DFT results

CoCuSnBi (P3m1), (112̄0) facet, film 8.1 angstroms in thickness
functional: HSE12
N(E) within ~0.2 eV of EF: 0.410 states/eV per atom

Ti₆RhCu (I4/mmm), (100) facet, film 10.6 angstroms in thickness
functional: HISS
N(E) within ~0.2 eV of EF: 0.644 states/eV per atom

CrAl₃ (P6₃/mmc), (0001) facet, film 9.1 angstroms in thickness
functional: WC
N(E) within ~0.2 eV of EF: 0.577 states/eV per atom
spin polarisation near the Fermi level: 11.63 %
largest atomic spin magnetic moment: 2.321 Bohr magnetons

CaTaIr (P4/nmm), (100) facet, film 4.5 angstroms in thickness
functional: GGA-PBEsol
N(E) within ~0.2 eV of EF: 1.324 states/eV per atom

SrPt2GaAl (I-4m2), (100) surface, 8.4 Å film
functional: GGA-PBEsol
N(E) within ~0.2 eV of EF: 0.482 states/eV per atom

L12 AgCu₃ (Pm3̄m), (111) facet, film 4.3 angstroms in thickness
functional: MS-B86bl
N(E) within ~0.2 eV of EF: 0.301 states/eV per atom

Fe₃Al₄ (I4/mmm), (100) facet, film 7.4 angstroms in thickness
functional: HISS
remark: doubtful: the cells may be in different spin or electronic states, so their differences needn't come from the stated change
N(E) within ~0.2 eV of EF: 0.230 states/eV per atom
spin polarisation near the Fermi level: 40.11 %
largest atomic spin magnetic moment: 3.172 Bohr magnetons

Fr₂N₂Br (C2/m), (010) facet, film 7.4 angstroms in thickness
functional: GGA-PBEsol
N(E) within ~0.2 eV of EF: 0.522 states/eV per atom

CuGe₂As₃ (Imm2), (010) facet, film 17.7 angstroms in thickness
functional: HSE06 hybrid DFT
N(E) within ~0.2 eV of EF: 0.107 states/eV per atom

Ti₂Ta₂C₃ (C2/m), (001) facet, film 15.5 angstroms in thickness
functional: r2SCAN+SOC
N(E) within ~0.2 eV of EF: 0.448 states/eV per atom

Pt₂Ag (P3̄m1), (101̄0) facet, film 11.9 angstroms in thickness
functional: r2SCAN meta-GGA
N(E) within ~0.2 eV of EF: 0.913 states/eV per atom

MgCo₅Ga₄ (P4/mmm), (110) facet, film 6.1 angstroms in thickness
functional: r2SCAN meta-GGA
N(E) within ~0.2 eV of EF: 0.495 states/eV per atom
spin polarisation near the Fermi level: -29.54 %
largest atomic spin magnetic moment: 1.578 Bohr magnetons

IrRhGe₄ (I4₁/amd), (110) facet, film 4.2 angstroms in thickness
functional: GGA-PBEsol
N(E) within ~0.2 eV of EF: 0.483 states/eV per atom

Ag₄Zn₂Ga₅ (C2/m), (001) facet, film 12.6 angstroms in thickness
functional: GGA-PBEsol
remark: doubtful
N(E) within ~0.2 eV of EF: 0.305 states/eV per atom

RhPtPd₄ (C2/m), (001) facet, film 12.6 angstroms in thickness
functional: r2SCAN+SOC
N(E) within ~0.2 eV of EF: 1.969 states/eV per atom

MgSc₂O (R3m)
functional: r2SCAN+D3(BJ)
N(E) within ~0.2 eV of EF: 0.759 states/eV per atom
mean Fermi velocity ⟨vF⟩: 2.814 10⁵ m/s